Calculated properties

Q: What does r²SCAN give for TlInO2Cl2 [No. 25]?
A: The D_calc is 5.53 g cm⁻³, the signed distance to the hull of all other phases (positive above) is 37 meV per atom and the cohesive energy per atom is 3.37 eV/atom.

Q: What does r²SCAN+U give for CaLaFe2O6 [No. 148]?
A: The heat of formation is -2.5 eV/atom.

Q: What does HSE06 give for TlLuS2 [No. 194]?
A: The calculated minimum direct band gap is 3.03 eV.

Q: What does r²SCAN+rVV10 give for Li2VO3Cl [P21/m]?
A: The shear modulus G is 21 GPa and the elastic modulus is 53 GPa.

Q: What does an optimally tuned hybrid with spin-orbit coupling give for CsAs4O6Cl [P6/mmm]?
A: The calculated band-gap energy is 6.2 eV.

Q: What does HSE06 give for AgPS3 [No. 12]?
A: The calculated minimum direct band gap is 2.18 eV.

Q: What does r²SCANh give for RbMgF3 [R-3]?
A: The volume per atom is 16 A^3/atom.

Task: estimate the r²SCAN result for Cs3LaF6 [No. 148].
Answer: heat of formation -3.5 eV/atom

Task: estimate the r²SCAN result for UHfN2 [No. 131].
Answer: D_calc 14.12 g cm⁻³, signed distance to the hull of all other phases (positive above) 98 meV per atom, cohesive energy per atom 7.05 eV/atom and density of states at the Fermi level 0.60 per eV per atom

Q: What does HSE06 give for Lu(OH)3 [No. 6]?
A: The calculated minimum direct band gap is 6.05 eV.

Task: estimate the r²SCAN result for KCuBr2 [No. 205] (treated as non-magnetic).
Answer: shear modulus G 4 GPa and elastic modulus 10 GPa

Task: estimate the BEEF-vdW result for CsKNaSb [No. 160].
Answer: heat of formation -0.4 eV/atom

Q: What does DD-r²SCANH give for Ca2Ti5O12 [No. 2]?
A: The calculated band-gap energy is 4.4 eV.

Task: estimate the r²SCAN result for Fe4Co2NiIr [No. 123].
Answer: D_calc 10.19 g cm⁻³, cohesive energy per atom 5.12 eV/atom and density of states at the Fermi level 0.948 per eV per atom

Task: estimate the r²SCAN result for La3NiSb4Te2 [No. 129].
Answer: heat of formation -1.2 eV/atom

Task: estimate the r²SCAN+rVV10 result for MnAlSb2O6 [No. 2].
Answer: D_calc 4.89 g cm⁻³ and cohesive energy per atom 5.06 eV/atom